According to r²SCAN, Y3GaO6 (Cmc2_1) has a root-mean-square displacement of Y along one axis at 298 K of 0.065 Å, a root-mean-square displacement of Ga along one axis at 298 K of 0.067 Å and a root-mean-square displacement of O along one axis at 298 K of 0.077 Å.

According to HSE06, holes in HoP5 (P2_1/m) has a peak thermoelectric power factor per relaxation time at 300 K for a thermopower magnitude of 100 μV/K or more of 3.4 ×10¹⁰ W/(m K² s) and a peak thermoelectric power factor per relaxation time at 600 K for a thermopower magnitude of 100 μV/K or more of 16 ×10¹⁰ W/(m K² s).

According to r²SCAN+U, Ba2CrNbO6 (P6_3/mmc) has a specific heat capacity at 300 K of 0.394 kJ/(kg K).

According to r²SCAN, LuInO3 (P6_3cm) has a powder d_eff of 0.68 pm/V, a largest second-harmonic generation d coefficient for all-parallel polarisations of 0.75 pm/V and a Miller's delta of 0.021 pm/V.

At the r²SCAN+U level, MgFeCr4O8 (Cm) (at T = 300 K) shows an intragranular κ_lat along the a axis (grain size 100 nm) of 9.1 W/m·K, a lattice thermal conductivity along the b axis within a single 100 nm grain of 9.5 W/m·K and a κL along c in a single 100 nm grain of 9.5 W/m·K.

At the r²SCAN and r²SCAN+rVV10 level, Pb9TiO11 (P4) shows a largest linear electro-optic coefficient of 0.63 pm/V, a maximum electro-optic figure of merit n³r of 9.07 pm/V and a maximum electro-optic figure of merit n³r/ε (ε along the field) of 0.80 pm/V.

According to r²SCAN and r²SCAN+rVV10, Ag2Al2Te3S (C2) has a refractive index with the optical electric field at polar angle 88° from the z-axis and azimuthal angle 180° from the x-axis of 2.622, a refractive index with the optical electric field at polar angle 2° from the z-axis and azimuthal angle 0° from the x-axis of 2.685 and a refractive index for light polarized along the b axis of 2.687.

According to r²SCAN, MgTi3N (Pm-3m) has a root-mean-square displacement of Mg along one axis at 0 K of 0.051 Å, a root-mean-square displacement of Ti along one axis at 0 K of 0.043 Å and a root-mean-square displacement of N along one axis at 0 K of 0.053 Å.